Calculated properties

C14H10F4I2N6 in P21/c, #14; r2SCAN+rVV10; average net Bader charge per C atom 0.55 e; average net Bader charge per H atom 0.24 e; average net Bader charge per N atom -1.31 e; average net Bader charge per I atom 0.29 e; average net Bader charge per F atom -0.69 e
ordered NiIn0.5Ga2.5 in Immm, #71; r²SCAN; average net Bader charge per Ni atom -0.56 e; average net Bader charge per In atom 0.48 e; average net Bader charge per Ga atom 0.13 e
Ba3Pd2As2 in Immm, #71; r2SCAN+rVV10; average net Bader charge per Ba atom 1.25 e; average net Bader charge per Pd atom -0.64 e; average net Bader charge per As atom -1.24 e
Pt3Ga2Ge in P21/m, #11; r²SCAN; average net Bader charge per Pt atom -0.75 e; average net Bader charge per Ga atom 0.78 e; average net Bader charge per Ge atom 0.69 e